Simulation summary

Calculations on ordered In₀.₆Al₀.₄P (space group Imm2) with DFT (PBE) yield a formation enthalpy of -0.4 eV atom⁻¹. With LAK, we obtain for Hf₅CN₄ (space group I4/m) (remark: doubtful: it includes the strain energy of another functional's geometry) a formation enthalpy of -1.7 eV atom⁻¹.